DFT results

With LAK on r²SCAN geometries, we obtain for a Zn atom (neighbours O at 1.93 and 1.97 Å; H at 1.64 Å; nearest metal Zn at 2.78 Å; 1.58 Å from the defect) at an O vacancy holding one H (charge 0; as H on metal; the missing O was bonded to 4 Zn; nearest metals Zn at 1.5 Å, Zn at 1.6 Å, Zn at 1.8 Å, Zn at 2.4 Å and Zn at 3.5 Å) in a-GaZnO (Ga:Zn = 1:2) (remark: not checked against measurements; a learned potential made the glass; the isotropic part lacks core polarization; this form is never the stable one in HSE06) an isotropic ⁶⁷Zn hyperfine coupling of -33.0 MHz, a principal ⁶⁷Zn hyperfine value (smallest in size) of -19.4 MHz, a principal ⁶⁷Zn hyperfine value (middle in size) of -37.6 MHz and a principal ⁶⁷Zn hyperfine value (largest in size) of -42.0 MHz.
Calculations on a Zn atom (neighbours O at 1.94 and 2.02 Å; H at 1.58 Å; nearest metal Ga at 2.72 Å; 1.58 Å from the defect) at an O vacancy with one H 2.3 Å away (charge 0; as H on metal; the missing O was bonded to 1 Ga and 2 Zn; the metals nearest to the vacant site are Ga at 1.6 Å, Zn at 2.0 Å, Zn at 2.7 Å, Ga at 3.0 Å and Ga at 3.7 Å) in low-density amorphous InGaZnO₄ (5.53 g/cm³) with DFT-r2SCAN (remark: not checked against measurements; a learned potential made the glass; the structure isn't a minimum in HSE06; it may ionize in a larger cell; the isotropic part lacks core polarization; this form is never the stable one in HSE06) yield an isotropic ⁶⁷Zn hyperfine coupling of -18.6 MHz, a principal ⁶⁷Zn hyperfine value (smallest in size) of -1.0 MHz, a principal ⁶⁷Zn hyperfine value (middle in size) of -24.1 MHz and a principal ⁶⁷Zn hyperfine value (largest in size) of -30.6 MHz.
Calculations on a Zn atom (neighbours O at 1.88, 1.90, 2.14 and 2.16 Å; nearest metal Ga at 2.85 Å; 5.14 Å from the defect) at an O vacancy holding one H (charge 0; as H on metal; the missing O was bonded to 3 In; nearest metals In at 2.1 Å, In at 2.2 Å, In at 2.3 Å, Ga at 3.0 Å and Zn at 3.4 Å) in amorphous 4:2:3 indium-gallium-zinc oxide with LAK on r²SCAN geometries (remark: not checked against measurements; a learned potential made the glass; it may ionize in a larger cell; the isotropic part lacks core polarization; this form is never the stable one in HSE06) yield an isotropic ⁶⁷Zn hyperfine coupling of 8.2 MHz, a principal ⁶⁷Zn hyperfine value (smallest in size) of 6.6 MHz, a principal ⁶⁷Zn hyperfine value (middle in size) of 7.6 MHz and a principal ⁶⁷Zn hyperfine value (largest in size) of 10.3 MHz.
Calculations on a Zn atom (neighbours O at 1.94, 1.95 and 2.04 Å; H at 1.71 Å; nearest metal Ga at 2.76 Å; 1.71 Å from the defect) at an O vacancy holding one H (charge 0; as H on metal; the missing O was bonded to 1 In and 2 Zn; nearest metals Zn at 1.8 Å, Zn at 1.9 Å, In at 2.5 Å, Zn at 2.8 Å and In at 3.0 Å) in amorphous In-Ga-Zn oxide (In:Ga:Zn = 1:1:4) with HSE06 on r²SCAN geometries (remark: not checked against measurements; a learned potential made the glass; the isotropic part lacks core polarization; this form is never the stable one in HSE06) yield an isotropic ⁶⁷Zn hyperfine coupling of 15.7 MHz, a principal ⁶⁷Zn hyperfine value (smallest in size) of 13.4 MHz, a principal ⁶⁷Zn hyperfine value (middle in size) of 15.0 MHz and a principal ⁶⁷Zn hyperfine value (largest in size) of 18.6 MHz.